Simulation summary

(110) SnGeO4 surface (I4_1md, #109), 9.4 Å thin film; GGA-PBEsol (remark: doubtful: it includes the strain energy of another functional's geometry); surface formation energy 1.05 J/m2
HfVO4, (010) thin film, ~13 Å thick ({110} of the parent tetragonal lattice), outermost O replaced by Se; GGA-PBEsol; magnetic moment per atom 0.18 μB per atom
(110) zinc-blende aluminium nitride surface, 15.5 Å thin film; revPBE+D3(BJ); E_vac − E_CBM 2.62 eV [measured: AlN (phase not stated): electron affinity 1.9 eV (clean surface, approximate)]
LiAgCl2 (Pmmn, #59); WC; calculated band gap E_g 2.03 eV
(110) InGaN2 surface (I-42d, #122), 3.4 Å thin film; PET-OMAD-S (machine-learned potential); surface formation energy 1.35 J/m2
zinc monosulfide (ZnS) (R3m, #160), sulfur-site antimony (SbS) (site 1 of 3), 1-in-12 replacement; LDA; cell length a 3.753 Å; c lattice constant 28.11 Å; avg. dopant–NN distance (4 neighbors) 2.495 Å; relative change in volume per atom 3.058 %
CrPb2O5 (C2/m, #12), neutral chromium antisite on the lead site (CrPb) (5-fold site), 32-atom supercell; HSE; calculated energy gap between occupied and unoccupied states 1.955 eV; total magnetic moment per cell 4 Bohr magnetons; maximum local spin moment 2.388 Bohr magnetons
L10 NiFe (P4/mmm), (110) surface, 5.2 Å film; GGA-PBEsol; average nearest-neighbour interatomic distance 2.440 Å; height difference between the highest and lowest nuclei in the film 3.460 Å; minimum interatomic distance 2.428 Å